DFT-r2SCAN gives cryolite-type F6GaNa3 a hole eff. mass (5° from ab-plane normal) of 16 m_0. DFT-r2SCAN gives HoPO4 (I41/amd) a m_h (∥ ab) of 2.3 m_0 and a hole effective mass along c of 8.2 m_0. DFT-r2SCAN gives orthorhombic O5TiY2 (Pnma, orthorhombic) a hole effective mass along c of 1.4 m_0 and a m_h* along b of 1.4 m_0. DFT-r2SCAN predicts that Nb4O11Sr (P6_322, hexagonal) has a m_h (∥ ab) of 2.6 m_0 and a hole effective mass along c of 9.6 m_0. r2SCAN+rVV10 gives CsLaHgTe3 (Cmcm) a hole mass along the a-axis of 0.26 m_0, a m_h* along b of 1.8 m_0 and a hole effective mass along c of 1.8 m_0. r2SCAN+rVV10 predicts that ordered SnSe0.5S1.5 (Pmn2_1, orthorhombic) has a hole mass along the a-axis of 0.26 m_0, a hole effective mass along c of 2.3 m_0 and a m_h* along b of 14 m_0. r2SCAN+rVV10 predicts that AgXeF9 (I4/m) has a m_h (∥ ab) of 3.1 m_0. DFT-r2SCAN predicts that CoLiS3U (P2_1/m, monoclinic) has a m_h* along b of 2.0 m_0 and a hole mass along the a-axis of 41 m_0. DFT-r2SCAN predicts that Ag2MgSSe3Si (Cm, monoclinic) has a m_h* (3° from a) of 0.51 m_0, a m_h* along b of 1.3 m_0 and a hole eff. mass (3° from ab-plane normal) of 9.5 m_0. r2SCAN+rVV10 gives CuAmCl6 (C2/m) an effective mass of holes in a direction inclined at 9° to [101] of 1.1 m_0 and an effective mass of holes in a direction inclined at 11° to [10−1] of 4.1 m_0. DFT-r2SCAN gives Cs2F6Hf (P-3m1, trigonal) a m_h (∥ ab) of 23 m_0 and a hole effective mass along c of 22 m_0. r2SCAN+rVV10 gives F3NbO (P-1, triclinic) a m_h* along b of 4.9 m_0.